Calculated properties

| compound | method | result |
|---|---|---|
| F-43m BeS(100) on Fm-3m BaO(100) | r²SCAN+rVV10 | work of separation 1.49 J/m²; shortest distance across 1.48 Å; interface dipole 1.85 eV |
| monoclinic CuAl(001)/D03 Fe3Al(110) stack | r²SCAN+rVV10 | work of separation 3.23 J/m²; shortest distance across 2.42 Å; contact potential -0.380 eV |
| rhombohedral MoS2(0001)/cubic Cu3VS4(110) stack | r²SCAN+rVV10 | work of separation 0.484 J/m²; shortest distance across 2.18 Å; interface dipole -0.176 eV |
| cubic Cu3NbS4(110)/cubic SrTiO3(110) stack, lattice match 2 | r²SCAN+rVV10 | work of separation 0.912 J/m²; shortest distance across 1.91 Å; interface dipole 2.14 eV |